Calculations on Mo(CH2CHCH2)Cp(CO)2 adsorbed on Mo(110) with rev-vdW-DF2 (remark: this method missed its lab check) yield an energy of adsorption (negative = exothermic) of -5.17 eV and a formation energy relative to Mo(s), CH4(g), H2O(g) and H2(g) of 7.32 eV.
Calculations on Sc6Pb5 (Ibam) (r2SCAN structure, axes c < a < b) with r²SCAN yield an a-axis ρ₀λ figure of merit in the constant-mean-free-path approximation of 42.0 ×10⁻¹⁶ Ω m², a resistivity–mean free path product for transport along b, constant-λ approximation of 42.0 ×10⁻¹⁶ Ω m², a c-axis ρ₀λ figure of merit in the constant-mean-free-path approximation of 42.9 ×10⁻¹⁶ Ω m² and a product of bulk resistivity and electron mean free path ρ0λ (constant λ, conductivity averaged over directions) of 42.3 ×10⁻¹⁶ Ω m².
Calculations on an In atom (neighbours O at 2.02, 2.10, 2.14 and 2.22 Å; H at 1.82 Å; nearest metal In at 3.23 Å; 1.82 Å from the defect) at interstitial H (charge -1; as H on metal; nearest metals In at 1.8 Å, In at 1.9 Å, In at 3.2 Å, In at 3.3 Å and In at 3.4 Å) in amorphous In2O3 with LAK on r2SCAN geometries (remark: such values missed their lab check, which had only other elements; a learned potential made the glass; usually not the lowest form at this charge; includes a lasting rearrangement of the glass) yield a ¹¹⁵In C_Q of 280 MHz and an EFG asymmetry parameter η of 0.30.
Calculations on the gas-phase dissociative ionization e⁻ + W(SiMe3)F5 → W(SiMe3)F4 + F⁺ + 2 e⁻ with r2SCAN-D4//ωB97X-D3(BJ) (remark: not checked against measurements) yield an Eth (thermochemical, 0 K) of 22.10 eV.
Calculations on the reaction CH3CHCH2* → CH3CHCH* + H* on Si-terminated MnP-type RhSi(011) (axes b < a < c) with RPBE//rev-vdW-DF2 (remark: not checked against measurements) yield a surface reaction energy ΔE, each adsorbate in its own cell of 0.01 eV.
With rev-vdW-DF2//r2SCAN+rVV10, we obtain for the reaction Ru(tmm)(CO)3 → Ru(tmm)(CO)2* + CO (Ru(tmm)(CO)3 = tricarbonyl(trimethylenemethane)ruthenium) at a full inhibitor layer of bis(dimethylamino)dimethylsilane (bound by SiMe2(NMe2)2 + H* → SiC4H12N* + C2H7N; 2.0 per nm²) on β-Si3N4(0001) with surface group densities of 6.0 nm⁻² (OH) and 6.0 nm⁻² (NH) (1.50 nm² surface unit cell) (remark: not checked against measurements; from a constrained structure, not a true saddle; the slab has a lower form) an apparent barrier (transition state vs. separated reactants) of 3.50 eV, an energy barrier with respect to the adsorbed state of 3.85 eV and a change in transition-state energy due to the inhibitor (inhibited − uninhibited, most favorable site on each) of 2.27 eV.
Calculations on an O atom (bonded to 2 In and 1 Ga; 2.32 Å from the defect) at interstitial H (charge -1; as H on metal; nearest metals In at 1.8 Å, In at 2.0 Å, Ga at 2.1 Å, In at 2.6 Å and In at 3.5 Å) in amorphous In-Ga-Zn oxide (In:Ga:Zn = 4:2:3) with r²SCAN (remark: such values missed their lab check; a learned potential made the glass; usually not the lowest form at this charge) yield a nuclear quadrupole coupling constant C_Q of ¹⁷O of 4.13 MHz and an EFG asymmetry parameter η of 0.40.
With a collision-limit estimate on ωB97M(2)//PBE0-D3(BJ), we obtain for the gas-phase reaction WCl4(NMe2)2 → WCl4(NMe2) + NMe2 (remark: not checked against measurements) an upper-limit estimate of log10(k∞ / s⁻¹) at T = 200 °C of -4.8, an upper-limit estimate of log10(k∞ / s⁻¹) at T = 300 °C of -0.4 and an upper-limit estimate of log10(k∞ / s⁻¹) at T = 400 °C of 2.6.
Calculations on the reaction SiH3CH3(g) → SiH2CH3* + H* (dissociative adsorption) at the two atoms of one dimer (bare Si and bare Si) on clean silicon (001) 2×1 surface with one arsenic atom just beneath the site (surface cell area 2.36 nm²) with transition-state theory on HSE06-D3(BJ)//r2SCAN+rVV10 (remark: r2SCAN+rVV10 missed its lab check on barriers; its electronic state is in doubt) yield a log10(k/s⁻¹) from the adsorbed state at 800 °C of 10.1 and a log10(k/s⁻¹) from the adsorbed state at 1000 °C of 10.5.
With r2SCAN+rVV10, we obtain for a stack of MoS2, MoS2 and WS2 (bottom to top) in AbA BaB AbA stacking (sites lettered from the bottom, anions in capitals, strained to a common lattice) (remark: not checked against measurements) an a of 3.172 angstrom, a biaxial strain ε applied to the MoS2 layer of 0.02 %, a biaxial strain ε applied to the WS2 layer of -0.04 %, a binding energy per pair of adjacent layers of 22.24 meV/Å^2, an electrostatic potential jump from the vacuum below to the vacuum above of 31.4 mV and a vertical 2D polarization (up is positive) of 0.278 pC/m.
Calculations on the gas-phase reaction Ru(MeCp)(dmpd) + H2 → Ru(MeCp)H + Hdmpd (dmpd: 2,4-dimethylpentadienyl) with transition-state theory on r2SCAN-D4//PBE0-D3(BJ) (remark: not checked against measurements; the saddle lies below the separated products; oxidative addition wasn't searched) yield a common logarithm of the pseudo-unimolecular rate constant in s⁻¹ at 200 °C with the co-reactant at 100 Pa of -18.4, a common logarithm of the pseudo-unimolecular rate constant in s⁻¹ at 300 °C with the co-reactant at 100 Pa of -13.1 and a common logarithm of the pseudo-unimolecular rate constant in s⁻¹ at 400 °C with the co-reactant at 100 Pa of -9.4.
With r²SCAN, we obtain for N on O's site in amorphous InGaZnO4 (cooled at 270 K/ps) (at an O site originally bonded to Ga at 1.84 Å, Zn at 1.98 Å, Zn at 2.15 Å, In at 2.20 Å, Fermi level at the conduction band minimum, against ½N2 and ½O2) (remark: a learned potential made the glass; not checked against measurements, and a related check on crystals missed; one site in one model) a charged-state formation energy (q = +1) of 5.79 eV and a charged-state formation energy (q = -1) of 3.93 eV.
With TASK on r2SCAN geometries, we obtain for F-43m InAs containing 2.8×10²⁰ cm⁻³ of Cd_In defects (1.56% of In sites) (periodic doping, neutral charge state, lattice vectors held at pristine r2SCAN+rVV10 values, SOC off) (remark: not checked against measurements) a hole–dopant coupling strength (RMS matrix element × cell volume, Δk = 0.45 Å⁻¹, 0.17 eV from the VBM) of 52 eV Å³.
Calculations on the reaction Si-O + HCl → Si-Cl + H-O of one molecule with one Si-O bond in phosphosilicate glass with one P to eight Si (modelled as Si32P4O74) (at one 1.61 Å bond picked as typical, with the attacked Si bonded to 4 O, and the leaving O to 2 Si at an angle of 158° to the bond, at the transition state) with r2SCAN+rVV10 (remark: the glass is a bond-switching model) yield an imaginary wavenumber ν̃‡ with the spectator glass atoms fixed of 103 cm⁻¹, a distance between the attacked Si and the leaving O of 1.89 angstrom, a Si(attacked)–Cl(molecule) distance of 2.36 angstrom, a distance between the Cl of the molecule and the transferred H of 1.85 angstrom and a d(O_leaving–H_transferred) of 1.03 angstrom.
Calculations on wurtzite GaN containing 33.3 at.% gadolinium relative to total cations (cell relaxed to zero stress, single Ga32Gd16N48 SQS, all units switched together via the layered hexagonal phase) with PBEsol (remark: not checked against measurements) yield a polarization switching barrier of 252.3 meV per formula unit and an energy offset of the reversed-polarization state from the starting state, without dopant migration of 0.8 meV per formula unit.
With r2SCAN with HSE06 band edges, we obtain for the Co_i defect in B20 ruthenium monosilicide (remark: a lower state may be missing; this method missed its lab check) a most positive stable charge of 1 e and a minimum stable charge q_min of -1 e.
Calculations on monoclinic (P21/c) Hf0.5Zr0.5O2 with Si on 3.12% of the cation sites and uncompensated vacancies on 1.56% of the O sites (stress-free, one quasi-random Zr16Hf15SiO63 cell) with HSE06 on r2SCAN+rVV10 geometries (remark: not checked against measurements) yield a HOMO energy relative to the polar Pca2_1 phase, anion-aligned of 1.16 eV and a CBM relative to the polar Pca21 phase's CBM, anion-aligned of -0.09 eV.
With PBEsol on r2SCAN geometries, we obtain for vacancy-mediated Li diffusion in hafnium(III) nitride (Fm-3m) (on the Hf sublattice, in a pair with one Hf vacancy) (remark: not checked against measurements; activation energies built on it missed their lab check) a barrier to long-range 3D migration of 3.75 eV and a maximum saddle-point energy of the dopant-moving jumps, with the lowest dopant–vacancy pair as zero of 1.46 eV.
Calculations on the elementary step CF3CO* + * → CF3* + CO* on Rh(111) with harmonic transition-state theory on r2SCAN+rVV10//rev-vdW-DF2 (remark: the same calculation in rev-vdW-DF2 missed its lab check on barriers; the slab's lower magnetic state isn't used) yield a log10(kf/s⁻¹) at 200 °C of -1.0, a log10(kf/s⁻¹) at 300 °C of 1.5, a log10(kf/s⁻¹) at 400 °C of 3.3 and a log₁₀(k_−1/s⁻¹), reverse step, per site with θ = 1 for each reacting adsorbate, T = 300 °C of -8.1.
With transition-state theory with Eckart tunneling on PBE0-D3(BJ)//ωB97X-D3(BJ), we obtain for the gas-phase protolysis MoH2Cp2 + CH3OH → MoH(CH3O)Cp2 + H2 (remark: the same calculation in ωB97M-V missed its lab check on rates) a log10 k at 100 °C (high-pressure limit, k in cm³ molecule⁻¹ s⁻¹) of -43.9, a log10 k at 200 °C (high-pressure limit, k in cm³ molecule⁻¹ s⁻¹) of -37.7, a log10 k at 300 °C (high-pressure limit, k in cm³ molecule⁻¹ s⁻¹) of -33.5 and a log10 k at 400 °C (high-pressure limit, k in cm³ molecule⁻¹ s⁻¹) of -30.6.
Calculations on a Si atom (in C3H9Si; bonded to 3 C, and to Ir of the surface) of reacted SiMe3Cl (split into C3H9Si (on Ir) and Cl (on Ir)) on uncovered (111) face of iridium (coverage 0.98 × 10¹⁴ cm⁻²) with RPBE ΔSCF on r2SCAN+rVV10 geometries (remark: its lab check passed, but had no case like this; other products may be lower) yield a Si 2p3/2 core-level binding energy relative to EF (calibrated against one experimental peak) of 98.92 eV.
With r2SCAN+rVV10 with HSE06 band edges, we obtain for the Cr_i defect in α-tin(II) oxide (remark: a lower state may be missing; this method missed its lab check) a most positive stable charge of 1 e and a minimum stable charge q_min of 0.00 e.
Calculations on MoO2Cl2 adsorbed on a full inhibitor layer of isopropanol (bound by iPrOH + OH* → C3H7O* + H2O; 3.6 per nm²) on amorphous Al2O3 with 7.2×10¹⁴ OH/cm² (1.11 nm² supercell, gas pressure 10 Pa) with transition-state theory on HSE06-D3(BJ)//r2SCAN+rVV10 (remark: not checked against measurements; one patch of a glass that a learned potential made; the slab has a lower form; with estimated vibrations) yield a base-10 logarithm of the equilibrium fractional coverage of the intact adsorbate at 400 °C, without reactions of -10.1.
With optB88-vdW//r2SCAN+rVV10, we obtain for a full inhibitor layer of methanethiol (bound by MeSH + OH* → CH3S* + H2O) on amorphous HfO2 with 6.7 OH per nm² (1.19 nm² cell, 3.3 molecules per nm²) (remark: r2SCAN+rVV10 missed its lab check on layers' densities and losses; one patch of a glass that a learned potential made) an average ΔE of reaction per molecule of 0.07 eV and a ΔE_rxn for re-adsorbing the most weakly bound molecule of 0.26 eV.